Relaxed structures from a DFT study of Si substituting for Ir at the coincidence interface of IrAl(110) with Ta-terminated WC-type TaN(0001)

They can include metastable forms and reference structures, such as a clean host or a free molecule. Learned potentials proposed many of the starting structures, and made any amorphous part.

A periodic cell (Al54Ir53N48SiTa64), relaxed in r2SCAN with the first 50 atoms held:
220
Lattice="8.9807 4.2335 0 -8.9807 8.4671 0 -0.5475 1.3397 24.128" pbc="T T T"
Ir -3.8 4.729 0.184
Ir -0.781 4.679 0.174
Ir 2.305 4.663 0.249
Al 0.721 6.828 0.224
Al 3.76 6.801 0.234
Al -5.242 6.853 0.241
Al -2.272 6.851 0.223
Ir -0.743 9.007 0.238
Ir 2.211 8.989 0.209
Al -2.178 2.548 0.258
Al 0.869 2.566 0.292
Al 3.873 2.607 0.28
Ir 5.349 4.683 0.311
Ir 8.356 4.711 0.299
Ir -6.637 8.971 0.268
Ir -3.69 8.994 0.253
Al -2.155 11.092 0.263
Al 0.787 11.089 0.253
N 6.431 4.882 20.532
N 3.621 5.139 20.525
N 0.834 5.423 20.512
N -1.95 5.707 20.502
N -4.744 5.977 20.511
N 5.324 7.54 20.527
N 2.542 7.819 20.501
N -0.244 8.087 20.492
N -3.048 8.346 20.498
N -5.87 8.606 20.514
N 1.433 10.465 20.53
N -1.383 10.711 20.544
N 0.279 13.097 20.529
N 1.943 2.751 20.558
N -0.867 3.027 20.556
N -4.211 10.957 20.553
Ta -1.684 7.385 21.946
Ta 0.398 1.987 22.042
Ta 4.907 4.146 22.007
Ta 2.093 4.402 21.99
Ta -0.686 4.708 21.983
Ta -3.432 4.993 21.979
Ta 6.559 6.486 22.028
Ta 3.816 6.78 21.996
Ta 1.089 7.094 21.966
Ta -4.498 7.653 21.966
Ta -7.346 7.911 21.991
Ta 2.78 9.493 21.986
Ta -0.026 9.739 22.005
Ta -2.857 9.975 22.02
Ta -5.717 10.211 22.03
Ta -1.227 12.38 22.002
Al -2.223 4.704 2.301
Al 0.783 4.708 2.304
Al 3.766 8.943 2.324
Al 0.785 8.951 2.349
Ir -0.69 2.59 2.403
Ir 2.317 2.582 2.428
Al 3.799 4.712 2.353
Al 6.807 4.715 2.395
Ir -6.686 6.846 2.423
Ir -3.706 6.84 2.391
Ir -0.722 6.828 2.366
Ir 2.274 6.832 2.362
Ir 5.281 6.829 2.383
Al -8.16 8.95 2.409
Al -5.171 8.954 2.399
Al -2.192 8.955 2.376
Ir -3.668 11.06 2.455
Ir -0.685 11.074 2.451
Al -2.191 2.604 4.487
Al 0.809 2.607 4.502
Al 3.807 2.607 4.522
Ir -3.69 4.719 4.473
Ir -0.697 4.718 4.471
Ir 2.298 4.722 4.468
Ir 5.299 4.723 4.515
Ir 8.294 4.724 4.537
Al -5.188 6.837 4.511
Al -2.195 6.834 4.483
Al 0.799 6.833 4.465
Al 3.794 6.835 4.47
Ir -0.69 8.949 4.509
Ir -6.674 8.954 4.539
Ir -3.68 8.951 4.527
Ir 2.298 8.954 4.491
Al -2.177 11.072 4.54
Al 0.806 11.072 4.533
Ir -0.685 2.604 6.612
Ir 2.303 2.629 6.609
Al -2.179 4.725 6.585
Al 0.81 4.728 6.585
Al 3.8 4.728 6.606
Al 6.798 4.722 6.643
Ir -6.677 6.843 6.64
Ir -3.675 6.842 6.6
Ir -0.68 6.846 6.586
Ir 2.31 6.832 6.57
Ir 5.304 6.838 6.592
Al -5.179 8.964 6.639
Al -2.173 8.963 6.632
Al 0.815 8.961 6.617
Al 3.81 8.957 6.593
Ir -3.682 11.082 6.639
Al -8.169 8.96 6.655
Ir -0.683 11.077 6.656
Al -2.171 2.619 8.744
Ir -3.659 4.723 8.667
Ir -0.669 4.741 8.671
Ir 2.305 4.746 8.691
Ir 5.292 4.743 8.73
Al -2.148 6.852 8.726
Al 0.836 6.86 8.714
Al 3.815 6.853 8.716
Ir -6.664 8.961 8.742
Ir -3.671 8.968 8.716
Ir -0.669 8.97 8.728
Ir 2.318 8.97 8.69
Al 0.802 2.61 8.765
Al 3.782 2.619 8.78
Ir 8.289 4.719 8.762
Al -5.18 6.846 8.754
Al -2.207 11.075 8.816
Al 0.836 11.086 8.878
Ir -3.637 6.808 10.778
Ir -0.585 6.874 10.838
Al 3.911 8.89 10.839
Ir -0.716 2.674 10.884
Ir 2.232 2.652 10.903
Al -2.124 4.775 10.855
Al 0.806 4.758 10.867
Al 3.745 4.767 10.877
Al 6.747 4.767 10.892
Ir 2.353 6.884 10.852
Ir 5.319 6.878 10.87
Al -8.182 8.925 10.886
Al -2.155 8.913 10.863
Al -5.102 9.025 10.851
Al 0.943 9.031 10.856
Ir -3.785 11.139 10.932
Ir -0.797 11.058 10.967
Si -6.194 6.79 11.263
Ta 0.524 2.052 13.24
Ta -0.67 4.692 13.248
Ta -3.521 4.946 13.234
Ta 6.683 6.532 13.236
Ta 3.827 6.752 13.22
Ta 0.952 6.994 13.205
Ta -1.863 7.274 13.22
Ta 2.616 9.384 13.249
Ta 5.035 4.208 13.285
Ta 2.192 4.451 13.267
Ta -4.595 7.602 13.296
Ta -7.372 7.845 13.281
Ta -0.144 9.698 13.274
Ta -2.894 10.013 13.267
Ta -5.658 10.281 13.255
Ta -1.142 12.401 13.3
N 1.984 2.781 14.722
N -0.827 3.028 14.711
N 3.665 5.153 14.742
N 0.832 5.408 14.723
N -1.995 5.662 14.715
N -4.802 5.933 14.719
N 5.325 7.513 14.695
N 2.501 7.752 14.697
N -0.313 8.034 14.701
N -3.099 8.333 14.728
N -5.893 8.606 14.747
N 1.378 10.426 14.735
N -1.402 10.727 14.744
N -4.195 10.998 14.738
N 6.482 4.9 14.755
N -8.678 8.869 14.761
Ta 0.475 2.064 16.176
Ta 4.966 4.181 16.185
Ta 2.154 4.44 16.17
Ta -0.66 4.699 16.157
Ta -3.471 4.962 16.152
Ta 6.646 6.559 16.17
Ta 3.834 6.816 16.158
Ta 1.022 7.077 16.15
Ta -1.786 7.344 16.155
Ta -4.588 7.614 16.174
Ta -7.387 7.882 16.181
Ta 2.706 9.459 16.161
Ta -0.099 9.726 16.171
Ta -2.899 10.001 16.178
Ta -5.701 10.268 16.178
Ta -1.208 12.383 16.192
N 1.963 2.771 17.636
N -0.845 3.033 17.63
N 6.455 4.889 17.642
N 3.645 5.15 17.632
N 0.837 5.412 17.618
N -1.968 5.677 17.61
N -4.772 5.943 17.614
N 5.329 7.531 17.621
N 2.525 7.795 17.611
N -0.28 8.062 17.609
N -3.084 8.33 17.617
N -5.893 8.596 17.63
N -8.696 8.86 17.64
N 1.405 10.446 17.623
N -1.401 10.711 17.633
N -4.209 10.975 17.638
Ta 0.463 2.061 19.097
Ta 4.953 4.174 19.097
Ta 2.146 4.437 19.085
Ta -0.656 4.704 19.075
Ta -3.457 4.973 19.07
Ta 6.637 6.558 19.09
Ta 3.835 6.824 19.076
Ta 1.037 7.092 19.062
Ta -1.763 7.359 19.058
Ta -4.57 7.625 19.073
Ta -7.382 7.888 19.089
Ta 2.724 9.476 19.072
Ta -0.08 9.742 19.08
Ta -2.89 10.004 19.088
Ta -5.704 10.264 19.095
Ta -1.215 12.382 19.099

A periodic cell (Al54Ir53N48SiTa64), relaxed in r2SCAN with the first 50 atoms held:
220
Lattice="8.9807 4.2335 0 -8.9807 8.4671 0 -0.5475 1.3397 24.128" pbc="T T T"
Ir -3.8 4.729 0.184
Ir -0.781 4.679 0.174
Ir 2.305 4.663 0.249
Al 0.721 6.828 0.224
Al 3.76 6.801 0.234
Al -5.242 6.853 0.241
Al -2.272 6.851 0.223
Ir -0.743 9.007 0.238
Ir 2.211 8.989 0.209
Al -2.178 2.548 0.258
Al 0.869 2.566 0.292
Al 3.873 2.607 0.28
Ir 5.349 4.683 0.311
Ir 8.356 4.711 0.299
Ir -6.637 8.971 0.268
Ir -3.69 8.994 0.253
Al -2.155 11.092 0.263
Al 0.787 11.089 0.253
N 6.431 4.882 20.532
N 3.621 5.139 20.525
N 0.834 5.423 20.512
N -1.95 5.707 20.502
N -4.744 5.977 20.511
N 5.324 7.54 20.527
N 2.542 7.819 20.501
N -0.244 8.087 20.492
N -3.048 8.346 20.498
N -5.87 8.606 20.514
N 1.433 10.465 20.53
N -1.383 10.711 20.544
N 0.279 13.097 20.529
N 1.943 2.751 20.558
N -0.867 3.027 20.556
N -4.211 10.957 20.553
Ta -1.684 7.385 21.946
Ta 0.398 1.987 22.042
Ta 4.907 4.146 22.007
Ta 2.093 4.402 21.99
Ta -0.686 4.708 21.983
Ta -3.432 4.993 21.979
Ta 6.559 6.486 22.028
Ta 3.816 6.78 21.996
Ta 1.089 7.094 21.966
Ta -4.498 7.653 21.966
Ta -7.346 7.911 21.991
Ta 2.78 9.493 21.986
Ta -0.026 9.739 22.005
Ta -2.857 9.975 22.02
Ta -5.717 10.211 22.03
Ta -1.227 12.38 22.002
Al -2.236 4.686 2.302
Al 0.769 4.69 2.305
Al 0.771 8.931 2.349
Al 3.754 8.924 2.324
Ir -0.703 2.571 2.403
Ir 2.303 2.566 2.433
Al 3.784 4.695 2.352
Al 6.794 4.696 2.393
Ir -6.7 6.826 2.424
Ir -3.72 6.821 2.393
Ir -0.736 6.809 2.368
Ir 2.259 6.81 2.368
Ir 5.266 6.814 2.382
Al -8.173 8.931 2.41
Al -5.186 8.934 2.399
Al -2.206 8.934 2.377
Ir -0.7 11.054 2.45
Ir -3.685 11.037 2.451
Al -2.216 2.572 4.483
Al 0.781 2.57 4.505
Al 3.779 2.571 4.521
Ir -3.719 4.689 4.481
Ir -0.723 4.686 4.47
Ir 2.27 4.686 4.487
Ir 5.268 4.693 4.499
Ir 8.267 4.689 4.534
Al -5.213 6.802 4.517
Al -2.226 6.8 4.492
Al 0.77 6.801 4.471
Al 3.765 6.804 4.47
Ir -6.701 8.918 4.541
Ir -3.711 8.914 4.531
Ir -0.719 8.915 4.509
Ir 2.271 8.92 4.491
Al -2.21 11.038 4.53
Al 0.783 11.037 4.533
Ir -0.724 2.558 6.608
Ir 2.267 2.557 6.628
Al -2.218 4.681 6.584
Al 0.771 4.681 6.589
Al 3.761 4.681 6.603
Al 6.753 4.678 6.627
Ir -6.713 6.792 6.647
Ir -3.725 6.795 6.627
Ir -0.722 6.797 6.585
Ir 2.273 6.801 6.583
Ir 5.264 6.789 6.584
Al -2.229 8.915 6.627
Al 0.778 8.915 6.616
Al 3.77 8.915 6.602
Ir -3.726 11.044 6.624
Ir -0.731 11.029 6.641
Al -8.212 8.905 6.653
Al -5.219 8.909 6.655
Al -2.229 2.555 8.731
Ir -3.713 4.687 8.687
Ir -0.724 4.675 8.667
Ir 2.263 4.686 8.688
Ir 5.238 4.682 8.713
Ir 8.226 4.671 8.746
Al -2.232 6.791 8.737
Al 0.784 6.79 8.718
Al 3.774 6.799 8.718
Ir -3.723 8.895 8.737
Ir -0.73 8.899 8.705
Ir 2.277 8.901 8.707
Al 3.733 2.542 8.783
Al 0.761 2.554 8.761
Ir -6.738 8.885 8.765
Al -2.265 11.018 8.794
Al 0.73 11.01 8.811
Al -5.207 6.791 8.858
Al -2.143 4.569 10.836
Ir -0.713 6.747 10.802
Al 0.796 8.832 10.823
Al -2.172 8.907 10.842
Al 3.86 8.945 10.837
Ir -0.749 2.567 10.878
Ir 2.193 2.59 10.901
Al 0.776 4.691 10.861
Al 3.715 4.673 10.876
Al 6.664 4.678 10.894
Ir 2.326 6.806 10.855
Ir 5.26 6.812 10.865
Al -5.245 8.821 10.876
Al -8.288 8.9 10.903
Ir 2.143 10.949 10.933
Ir -3.836 11.019 10.918
Ir -0.86 11.016 10.941
Si -3.345 6.665 11.214
Ta 0.541 2.073 13.246
Ta -0.669 4.718 13.239
Ta -3.515 4.923 13.227
Ta 6.682 6.529 13.227
Ta 3.815 6.766 13.215
Ta 0.973 7.029 13.214
Ta 2.681 9.441 13.249
Ta -5.632 10.288 13.246
Ta 5.041 4.216 13.281
Ta 2.186 4.468 13.257
Ta -1.789 7.353 13.292
Ta -4.57 7.604 13.263
Ta -7.309 7.922 13.3
Ta -0.092 9.766 13.255
Ta -2.848 10.038 13.258
Ta -1.115 12.431 13.302
N 2.004 2.794 14.717
N -0.821 3.043 14.704
N 3.669 5.168 14.733
N 0.84 5.423 14.72
N -1.977 5.69 14.717
N -4.785 5.939 14.714
N 5.334 7.517 14.695
N 2.513 7.787 14.693
N -0.281 8.079 14.717
N -3.076 8.358 14.739
N 1.416 10.47 14.729
N -1.374 10.749 14.738
N -4.172 11.011 14.728
N 6.497 4.913 14.751
N -5.86 8.623 14.756
N -8.655 8.892 14.761
Ta 0.488 2.079 16.176
Ta 4.978 4.194 16.179
Ta 2.165 4.454 16.165
Ta -0.649 4.714 16.155
Ta -3.456 4.975 16.152
Ta 6.657 6.571 16.166
Ta 3.845 6.83 16.156
Ta 1.035 7.094 16.154
Ta -1.77 7.363 16.169
Ta -4.57 7.63 16.17
Ta -7.369 7.899 16.187
Ta 2.72 9.474 16.159
Ta -0.079 9.748 16.17
Ta -2.882 10.019 16.176
Ta -5.684 10.283 16.177
Ta -1.192 12.4 16.191
N 1.973 2.781 17.634
N -0.837 3.044 17.628
N 6.463 4.899 17.64
N 3.653 5.159 17.629
N 0.846 5.422 17.616
N -1.959 5.686 17.612
N -4.761 5.955 17.613
N 5.337 7.54 17.618
N 2.534 7.806 17.611
N -0.267 8.076 17.612
N -3.075 8.343 17.62
N -5.878 8.607 17.63
N -8.687 8.871 17.642
N 1.416 10.457 17.624
N -1.389 10.723 17.633
N -4.198 10.986 17.636
Ta 0.468 2.066 19.097
Ta 4.958 4.18 19.095
Ta 2.15 4.442 19.084
Ta -0.651 4.709 19.075
Ta -3.452 4.979 19.07
Ta 6.641 6.563 19.089
Ta 3.84 6.829 19.075
Ta 1.042 7.098 19.063
Ta -1.758 7.365 19.061
Ta -4.564 7.63 19.073
Ta -7.376 7.894 19.09
Ta 2.73 9.482 19.072
Ta -0.074 9.749 19.081
Ta -2.884 10.01 19.088
Ta -5.698 10.27 19.094
Ta -1.21 12.388 19.098

A periodic cell (Al54Ir53N48SiTa64), relaxed in r2SCAN with the first 50 atoms held:
220
Lattice="8.9807 4.2335 0 -8.9807 8.4671 0 -0.5475 1.3397 24.128" pbc="T T T"
Ir -3.8 4.729 0.184
Ir -0.781 4.679 0.174
Ir 2.305 4.663 0.249
Al 0.721 6.828 0.224
Al 3.76 6.801 0.234
Al -5.242 6.853 0.241
Al -2.272 6.851 0.223
Ir -0.743 9.007 0.238
Ir 2.211 8.989 0.209
Al -2.178 2.548 0.258
Al 0.869 2.566 0.292
Al 3.873 2.607 0.28
Ir 5.349 4.683 0.311
Ir 8.356 4.711 0.299
Ir -6.637 8.971 0.268
Ir -3.69 8.994 0.253
Al -2.155 11.092 0.263
Al 0.787 11.089 0.253
N 6.431 4.882 20.532
N 3.621 5.139 20.525
N 0.834 5.423 20.512
N -1.95 5.707 20.502
N -4.744 5.977 20.511
N 5.324 7.54 20.527
N 2.542 7.819 20.501
N -0.244 8.087 20.492
N -3.048 8.346 20.498
N -5.87 8.606 20.514
N 1.433 10.465 20.53
N -1.383 10.711 20.544
N 0.279 13.097 20.529
N 1.943 2.751 20.558
N -0.867 3.027 20.556
N -4.211 10.957 20.553
Ta -1.684 7.385 21.946
Ta 0.398 1.987 22.042
Ta 4.907 4.146 22.007
Ta 2.093 4.402 21.99
Ta -0.686 4.708 21.983
Ta -3.432 4.993 21.979
Ta 6.559 6.486 22.028
Ta 3.816 6.78 21.996
Ta 1.089 7.094 21.966
Ta -4.498 7.653 21.966
Ta -7.346 7.911 21.991
Ta 2.78 9.493 21.986
Ta -0.026 9.739 22.005
Ta -2.857 9.975 22.02
Ta -5.717 10.211 22.03
Ta -1.227 12.38 22.002
Al -2.221 4.703 2.297
Al 0.785 4.707 2.306
Al 0.783 8.95 2.348
Al 3.766 8.942 2.32
Ir -0.689 2.59 2.402
Ir 2.318 2.585 2.433
Al 3.797 4.711 2.355
Al 6.805 4.714 2.395
Ir -6.689 6.846 2.42
Ir -3.706 6.844 2.382
Ir -0.72 6.828 2.364
Ir 2.274 6.828 2.365
Ir 5.28 6.825 2.379
Al -8.16 8.951 2.408
Al -5.172 8.956 2.398
Al -2.193 8.956 2.376
Ir -0.688 11.074 2.449
Ir -3.671 11.061 2.455
Al -2.19 2.607 4.481
Al 0.811 2.606 4.507
Al 3.81 2.605 4.532
Ir -3.689 4.722 4.45
Ir -0.693 4.72 4.468
Ir 2.3 4.72 4.487
Ir 5.296 4.723 4.517
Ir 8.291 4.725 4.534
Al -5.185 6.836 4.497
Al -2.194 6.834 4.474
Al 0.8 6.833 4.467
Al 3.793 6.837 4.468
Ir -0.693 8.949 4.507
Ir -6.676 8.955 4.537
Ir -3.682 8.951 4.527
Ir 2.296 8.952 4.485
Al -2.185 11.071 4.539
Al 0.8 11.072 4.528
Ir -0.688 2.608 6.609
Ir 2.304 2.612 6.629
Al -2.176 4.728 6.574
Al 0.814 4.726 6.594
Al 3.803 4.731 6.614
Al 6.793 4.73 6.636
Ir -6.674 6.84 6.619
Ir -3.677 6.83 6.579
Ir -0.683 6.846 6.581
Ir 2.31 6.84 6.581
Ir 5.304 6.859 6.572
Al -8.18 8.957 6.647
Al -5.177 8.956 6.64
Al -2.186 8.96 6.634
Al 0.811 8.962 6.613
Al 3.813 8.96 6.58
Ir -0.693 11.076 6.649
Ir -3.679 11.08 6.653
Al -2.176 2.622 8.741
Ir -3.65 4.737 8.654
Ir -0.671 4.745 8.67
Ir 2.316 4.742 8.708
Ir 5.31 4.74 8.718
Al -5.155 6.846 8.739
Al -2.155 6.86 8.715
Al 0.835 6.853 8.711
Al 3.833 6.857 8.713
Ir -6.689 8.964 8.735
Ir -3.688 8.972 8.725
Ir -0.675 8.965 8.717
Ir 2.337 8.95 8.678
Al 0.794 2.616 8.771
Al 3.812 2.616 8.795
Ir 8.281 4.726 8.754
Al 0.822 11.078 8.791
Al -2.214 11.076 8.879
Ir -6.606 6.782 10.846
Ir -3.593 6.861 10.803
Ir -0.602 6.875 10.829
Al 0.9 8.949 10.826
Al 3.916 8.991 10.838
Ir -0.728 2.684 10.888
Ir 2.265 2.66 10.891
Al 6.702 4.697 10.899
Al -2.133 4.785 10.854
Al 0.805 4.764 10.869
Al 3.776 4.843 10.873
Ir 2.362 6.901 10.856
Ir 5.323 6.919 10.86
Al -5.262 8.876 10.87
Al -8.23 8.986 10.892
Al -2.168 8.993 10.857
Ir -0.636 11.056 10.938
Si -4.161 11.097 11.306
Ta -0.667 4.697 13.248
Ta -3.516 4.935 13.244
Ta 6.682 6.532 13.225
Ta 3.825 6.769 13.224
Ta 0.96 7.001 13.204
Ta -1.871 7.262 13.207
Ta -4.638 7.547 13.246
Ta 2.649 9.414 13.248
Ta 0.52 2.052 13.251
Ta 5.029 4.208 13.318
Ta 2.205 4.444 13.259
Ta -7.358 7.863 13.272
Ta -0.148 9.717 13.261
Ta -2.9 10.023 13.262
Ta -5.677 10.241 13.329
Ta -1.135 12.398 13.299
N 1.975 2.782 14.743
N -0.832 3.03 14.711
N 0.838 5.408 14.715
N -1.993 5.668 14.716
N -4.808 5.92 14.722
N 5.327 7.509 14.698
N 2.5 7.767 14.691
N -0.313 8.038 14.684
N -3.109 8.325 14.704
N 1.382 10.432 14.728
N -1.394 10.724 14.742
N 6.492 4.902 14.762
N 3.662 5.158 14.752
N -5.894 8.59 14.757
N -8.677 8.87 14.755
N -4.206 10.992 14.763
Ta 1.021 7.079 16.147
Ta -1.787 7.346 16.147
Ta 0.474 2.064 16.181
Ta 4.968 4.18 16.196
Ta 2.153 4.442 16.173
Ta -0.659 4.701 16.156
Ta -3.47 4.962 16.154
Ta 6.647 6.559 16.17
Ta 3.834 6.817 16.16
Ta -4.586 7.611 16.167
Ta -7.389 7.878 16.183
Ta 2.703 9.458 16.159
Ta -0.097 9.725 16.167
Ta -2.898 9.998 16.177
Ta -5.702 10.266 16.197
Ta -1.207 12.383 16.194
N 1.961 2.772 17.642
N -0.846 3.035 17.632
N 6.456 4.89 17.645
N 3.645 5.15 17.635
N 0.837 5.413 17.618
N -1.968 5.678 17.609
N -4.772 5.943 17.613
N 5.329 7.531 17.622
N 2.524 7.795 17.611
N -0.28 8.061 17.606
N -3.085 8.328 17.613
N -5.891 8.591 17.632
N -8.697 8.859 17.642
N 1.404 10.444 17.622
N -1.401 10.709 17.633
N -4.206 10.974 17.644
Ta 0.463 2.06 19.099
Ta 4.954 4.174 19.1
Ta 2.145 4.438 19.087
Ta -0.656 4.705 19.075
Ta -3.457 4.974 19.07
Ta 6.637 6.558 19.091
Ta 3.835 6.824 19.076
Ta 1.036 7.092 19.061
Ta -1.763 7.359 19.056
Ta -4.569 7.624 19.071
Ta -7.382 7.887 19.09
Ta 2.723 9.476 19.072
Ta -0.08 9.742 19.079
Ta -2.889 10.002 19.088
Ta -5.704 10.264 19.099
Ta -1.215 12.381 19.099

A periodic cell (Al54Ir53N48SiTa64), relaxed in r2SCAN with the first 50 atoms held:
220
Lattice="8.9807 4.2335 0 -8.9807 8.4671 0 -0.5475 1.3397 24.128" pbc="T T T"
Ir -3.8 4.729 0.184
Ir -0.781 4.679 0.174
Ir 2.305 4.663 0.249
Al 0.721 6.828 0.224
Al 3.76 6.801 0.234
Al -5.242 6.853 0.241
Al -2.272 6.851 0.223
Ir -0.743 9.007 0.238
Ir 2.211 8.989 0.209
Al -2.178 2.548 0.258
Al 0.869 2.566 0.292
Al 3.873 2.607 0.28
Ir 5.349 4.683 0.311
Ir 8.356 4.711 0.299
Ir -6.637 8.971 0.268
Ir -3.69 8.994 0.253
Al -2.155 11.092 0.263
Al 0.787 11.089 0.253
N 6.431 4.882 20.532
N 3.621 5.139 20.525
N 0.834 5.423 20.512
N -1.95 5.707 20.502
N -4.744 5.977 20.511
N 5.324 7.54 20.527
N 2.542 7.819 20.501
N -0.244 8.087 20.492
N -3.048 8.346 20.498
N -5.87 8.606 20.514
N 1.433 10.465 20.53
N -1.383 10.711 20.544
N 0.279 13.097 20.529
N 1.943 2.751 20.558
N -0.867 3.027 20.556
N -4.211 10.957 20.553
Ta -1.684 7.385 21.946
Ta 0.398 1.987 22.042
Ta 4.907 4.146 22.007
Ta 2.093 4.402 21.99
Ta -0.686 4.708 21.983
Ta -3.432 4.993 21.979
Ta 6.559 6.486 22.028
Ta 3.816 6.78 21.996
Ta 1.089 7.094 21.966
Ta -4.498 7.653 21.966
Ta -7.346 7.911 21.991
Ta 2.78 9.493 21.986
Ta -0.026 9.739 22.005
Ta -2.857 9.975 22.02
Ta -5.717 10.211 22.03
Ta -1.227 12.38 22.002
Al -2.245 4.673 2.303
Al 0.76 4.677 2.307
Al 0.76 8.916 2.35
Al 3.743 8.91 2.323
Ir -0.714 2.562 2.403
Ir 2.293 2.552 2.432
Al 3.774 4.68 2.354
Al 6.782 4.683 2.393
Ir -6.711 6.811 2.423
Ir -3.73 6.806 2.393
Ir -0.745 6.795 2.37
Ir 2.249 6.796 2.369
Ir 5.255 6.797 2.386
Al -8.184 8.918 2.408
Al -5.196 8.919 2.4
Al -2.218 8.919 2.377
Ir -0.713 11.036 2.449
Ir -3.696 11.025 2.455
Al -2.237 2.549 4.483
Al 0.763 2.548 4.502
Al 3.758 2.542 4.524
Ir -3.739 4.665 4.479
Ir -0.745 4.664 4.479
Ir 2.25 4.661 4.485
Ir 5.247 4.663 4.514
Ir 8.243 4.669 4.524
Al -5.231 6.776 4.515
Al -2.244 6.774 4.496
Al 0.745 6.775 4.478
Al 3.745 6.779 4.472
Ir -6.722 8.893 4.54
Ir -3.731 8.887 4.534
Ir -0.743 8.887 4.513
Ir 2.248 8.895 4.49
Al -2.231 11.01 4.531
Al 0.757 11.012 4.525
Ir -0.753 2.525 6.608
Ir 2.236 2.523 6.626
Al -2.245 4.649 6.594
Al 0.741 4.648 6.591
Al 3.732 4.645 6.604
Al 6.723 4.643 6.624
Ir -6.75 6.757 6.635
Ir -3.751 6.757 6.627
Ir -0.761 6.762 6.613
Ir 2.241 6.763 6.577
Ir 5.237 6.763 6.588
Al -8.246 8.872 6.642
Al -2.258 8.873 6.645
Al 0.734 8.88 6.612
Al 3.74 8.879 6.597
Ir -3.753 10.987 6.642
Ir -0.764 11.002 6.631
Al -5.251 8.868 6.652
Al -2.26 2.517 8.731
Ir -3.745 4.617 8.681
Ir 2.222 4.641 8.684
Ir 5.207 4.638 8.711
Ir 8.185 4.627 8.734
Ir -0.753 4.66 8.707
Al 3.734 6.745 8.717
Al 0.735 6.752 8.721
Ir -0.767 8.842 8.729
Ir 2.227 8.847 8.689
Al 0.718 2.505 8.752
Al 3.705 2.501 8.78
Al -5.297 6.73 8.791
Al -2.262 6.745 8.817
Ir -6.786 8.848 8.756
Ir -3.787 8.839 8.755
Al -2.3 10.955 8.8
Al 0.688 10.965 8.803
Al 0.789 4.511 10.85
Al -2.224 4.623 10.834
Ir 2.233 6.72 10.839
Al 0.774 8.824 10.822
Al 3.762 8.793 10.795
Ir -0.802 2.521 10.875
Ir 2.173 2.5 10.892
Al 3.689 4.623 10.871
Al 6.641 4.609 10.888
Ir -3.857 6.65 10.868
Ir 5.239 6.749 10.869
Al -2.282 8.74 10.861
Al -8.358 8.836 10.901
Al -5.332 8.813 10.899
Ir -0.899 10.931 10.937
Ir 2.105 10.916 10.931
Ir -3.864 10.98 10.921
Si -0.511 6.585 11.129
Ta 0.546 2.076 13.237
Ta -0.664 4.705 13.222
Ta -3.475 4.961 13.23
Ta 6.679 6.541 13.225
Ta 3.827 6.785 13.218
Ta -1.778 7.357 13.237
Ta 2.705 9.49 13.247
Ta 5.042 4.236 13.272
Ta 2.189 4.488 13.253
Ta 1.018 7.092 13.275
Ta -4.515 7.661 13.282
Ta -7.279 7.943 13.3
Ta -0.056 9.781 13.259
Ta -2.819 10.047 13.255
Ta -5.612 10.309 13.257
Ta -1.1 12.441 13.294
N 2.01 2.807 14.715
N -0.814 3.049 14.698
N 6.505 4.926 14.744
N 3.678 5.181 14.731
N 0.851 5.443 14.72
N -1.967 5.691 14.704
N -4.759 5.973 14.713
N 5.341 7.539 14.692
N 2.533 7.815 14.707
N -0.264 8.099 14.724
N -3.051 8.368 14.741
N 1.438 10.49 14.732
N -1.356 10.764 14.734
N -4.153 11.024 14.725
N -5.84 8.644 14.759
N -8.639 8.905 14.756
Ta -3.446 4.987 16.149
Ta 0.497 2.09 16.172
Ta 4.988 4.205 16.176
Ta 2.173 4.465 16.163
Ta -0.639 4.725 16.151
Ta 6.665 6.582 16.163
Ta 3.854 6.843 16.158
Ta 1.045 7.108 16.166
Ta -1.756 7.374 16.16
Ta -4.555 7.643 16.175
Ta -7.356 7.914 16.188
Ta 2.735 9.491 16.163
Ta -0.066 9.763 16.172
Ta -2.867 10.031 16.175
Ta -5.673 10.297 16.179
Ta -1.182 12.412 16.186
N 1.979 2.79 17.633
N -0.831 3.051 17.625
N 6.47 4.906 17.637
N 3.66 5.166 17.626
N 0.852 5.429 17.616
N -1.951 5.696 17.608
N -4.752 5.964 17.614
N 5.344 7.548 17.617
N 2.543 7.816 17.614
N -0.261 8.085 17.614
N -3.062 8.351 17.619
N -5.87 8.617 17.632
N -8.68 8.88 17.64
N 1.426 10.467 17.625
N -1.381 10.733 17.633
N -4.189 10.995 17.635
Ta 0.471 2.071 19.096
Ta 4.962 4.184 19.094
Ta 2.154 4.447 19.083
Ta -0.648 4.714 19.073
Ta -3.447 4.983 19.069
Ta 6.645 6.568 19.088
Ta 3.844 6.833 19.076
Ta 1.046 7.102 19.065
Ta -1.753 7.369 19.06
Ta -4.559 7.635 19.073
Ta -7.372 7.899 19.09
Ta 2.734 9.487 19.074
Ta -0.069 9.754 19.081
Ta -2.88 10.014 19.088
Ta -5.694 10.275 19.094
Ta -1.206 12.392 19.097
